Computed values

Calculations on the initial uptake of (1-ethyl-1,4-cyclohexadiene)(ethylbenzene)ruthenium with no inhibitor on uncovered Ru(0001) versus amorphous Al2O3 with a surface density of 7.2 F per nm² (precursor gas at 10 Pa) with transition-state theory on optB88-vdW//r2SCAN+rVV10 (no better than guessing on published processes) (remark: r2SCAN+rVV10 missed its lab check on sticking probabilities; first steps on ideal surfaces, not a film's selectivity; one patch of a glass that a learned potential made; the slab has a lower form; this approach missed its lab check on selectivity; uptake on Ru(0001) may be too high; uptake on fluorinated Al2O3 is rough) yield a log10 relative uptake rate of Ru(0001) with respect to the fluorinated surface of Al2O3 at 250 °C of 8.8 and a log10 relative uptake rate of Ru(0001) with respect to the fluorinated surface of Al2O3 at 350 °C of 7.9.